DFT results

DFT (LDA) predicts that polar orthorhombic Hf0.5Zr0.5O2 (space group Pca2_1) with 6.25% of the cations replaced by Y and 6.25% by P (stress-free, one Hf14Zr14Y2P2O64 SQS, monodomain, 1 = long axis, 3 = polarization direction with fluorite as the nonpolar reference) (remark: not checked against measurements) has a piezo coefficient d31 of 0.0 pm/V, a piezo coefficient d32 of -3.7 pm/V, a piezo coefficient d15 of 1.9 pm/V and a piezo coefficient d24 of 11.6 pm/V.